DFT results

At the r2SCAN meta-GGA level, RhPt₂Ag (space group P4/mmm) shows a states at the Fermi level per eV per atom of its element (Rh 4d) of 1.35, a states at the Fermi level per eV per atom of its element (Pt 5d) of 0.67 and a states at the Fermi level per eV per atom of its element (Ag 4d) of 0.098.

At the r2SCAN meta-GGA level, Mg₃FeRh₄ (space group Pmmm) shows a states at the Fermi level per eV per atom of its element (Fe 3d) of 0.26 and a states at the Fermi level per eV per atom of its element (Rh 4d) of 0.34.

According to r2SCAN+rVV10, CuI3 (space group P-1) has a states at the Fermi level per eV per atom of its element (Cu 3d) of 0.10 and a states at the Fermi level per eV per atom of its element (I 5p) of 0.12.

At the r2SCAN+rVV10 level, Ba₂AgS₂I₂ (space group I4/mmm) shows a states at the Fermi level per eV per atom of its element (Ag 4d) of 0.14, a states at the Fermi level per eV per atom of its element (Ba 5d) of 0.006, a states at the Fermi level per eV per atom of its element (S 3p) of 0.24 and a states at the Fermi level per eV per atom of its element (I 5p) of 0.023.